Ti2CSe (space group P63/mmc) by r²SCAN => imaginary part of the interband dielectric function at 0.5 eV 58, imaginary part of the interband dielectric function at 0.75 eV 46, imaginary part of the interband dielectric function at 1 eV 37, imaginary part of the interband dielectric function at 1.25 eV 28, imaginary part of the interband dielectric function at 1.5 eV 17, imaginary part of the interband dielectric function at 2 eV 13